Calculated properties

1. monoclinic HfO2 (P21/c), C on O's site next to C on O's site, charge -2, at a 4-fold site of O and a 3-fold site of O, C1 symmetry, local vibrational mode: the highest of 2, mainly a stretch of C-C: r2SCAN meta-GGA fraction of the mode's kinetic energy on the other of the two defect C atoms 0.59, KE(C)/KE(mode) for one of the defect's two C atoms 0.40
2. quartz (SiO2) (P3_221), boron-gallium pair (B_Si–Ga_Si), charge -1, C1 symmetry, local vibrational mode: the only one, in a phonon gap: r2SCAN meta-GGA (remark: may lie within the host's longitudinal optical band) KE(defect B)/KE(mode) 0.46, kinetic energy fraction of the mode localized on a Si atom near the defect 0.21, normalized kinetic energy distribution (KED) weight in the mode for a neighboring O atom 1.44 Å away from the defect's B 0.08, normalized kinetic energy distribution (KED) weight in the mode for a neighboring O atom 1.45 Å away from the defect's B 0.03, polar angle θ of the displacement relative to c (defect B) 71 deg
3. wurtzite GaN (P6_3mc), germanium-nitrogen pair (Ge_Ga–N_i), charge 0, Cs symmetry, local vibrational mode: the highest of 5, mainly a stretch of N-N: r2SCAN meta-GGA mode kinetic energy fraction on N at 1.43 Å from the defect's N 0.56, KE(defect N)/KE(mode) 0.42, polar angle θ of the displacement relative to c (defect N) 49 deg
4. beta-Si3N4 (P63/m), Mg on Si's site, charge 0, Cs symmetry, local vibrational mode: the 4th highest of 6, mostly of atoms other than the defect's Mg, in a phonon gap: r2SCAN meta-GGA normalized kinetic energy distribution (KED) weight in the mode for a neighboring N atom 1.96 Å away from the defect's Mg 0.55, KE(defect Mg)/KE(mode) 0.06